[r2SCAN ΔSCF on r2SCAN+rVV10 geometries] fluorinated monoclinic HfO2(-111) with a surface F density of 18.3 × 10¹⁴ cm⁻², C atom (bonded to 3 H and C; one of 6 alike) of intact adsorbed SiH2(NHtBu)2, coverage 0.76 per nm² (remark: its lab check passed, but had no case like this; the surface is metastable, as it has a lower form; a bond of the surface opens): core-level C 1s binding energy (from the vacuum level of the adsorbate-free surface, calibrated to one measured line) = 289.98 eV
[PBEsol ΔSCF on r2SCAN+rVV10 geometries] (101) face of alpha-cristobalite SiO2 carrying 4.9 hydroxyls per square nanometre as single silanols, C atom (in C4H12NO3Si; bonded to 3 H and C; C-C 1.52 Å) of the adsorbed product of the step O-SiH2(NEt2)* + O3 → O-SiH2(NEtCHMe-OOOH)* (earlier: SiH2(NEt2)2 binds at O-H and loses NEt2 as HNEt2), coverage 0.61 per nm² (remark: its lab check passed, but had no case like this; the product may have lower forms): core-level C 1s binding energy (from the vacuum level of the adsorbate-free surface, calibrated to one measured line) = 290.07 eV
[HSE06 ΔSCF on r2SCAN+rVV10 geometries] bare monoclinic ZrO2(001), C atom (in C5H7O2; bonded to 3 H and C; one of 2 alike) of reacted acetylacetone (enol) (split into C5H7O2 (on Zr) and H (on O)), coverage 0.93 per nm² (remark: its lab check passed, but had no case like this; the surface is metastable, as it has a lower form; other products may be lower): core-level C 1s binding energy (from the vacuum level of the adsorbate-free surface, calibrated to one measured line) = 290.86 eV
[PBEsol ΔSCF on r2SCAN+rVV10 geometries] TiO2(001) (anatase, hydroxylated, terminal OH at 4.7 nm⁻²), C atom (bonded to 3 H and Si; one of 2 alike) of intact adsorbed SiMe2(NMe2)2, coverage 0.78 per nm² (remark: its lab check passed, but had no case like this; the real surface's full reconstruction is left out; at best metastable, as a reacted form is lower): core-level C 1s binding energy (from the vacuum level of the adsorbate-free surface, calibrated to one measured line) = 289.21 eV